Computed values

Ba2FeTaO6 in P4/mmm (transition: Néel) was studied in r2SCAN fit to orders, Monte Carlo, where its Néel temperature by the fit to orders equals 485 K. polar corundum FeGaO$_3$ (transition: Néel) was studied in r2SCAN+U fit to orders, Monte Carlo, where its Néel temperature by the fit to orders equals 424 K.